DFT results

Mg5O6Zn (space group C2/m) ((001)-plane biaxial strain: -3%) was studied in PBE0, where its calculated smallest direct gap equals 6.428 eV.